{"formula": "ordered Ga0.2Al0.8Sb", "sg": "Imm2, No. 44", "case": "(100) facet, 8.7 Å film", "xc": "TPSS", "remark": "doubtful: it includes the strain energy of another functional's geometry", "surface formation energy [J/m²]": 0.53}
{"formula": "YScInN3", "sg": "Imm2, No. 44", "case": "(010) facet, 9.4 Å film", "xc": "PBEsol", "surface formation energy [J/m²]": 1.03}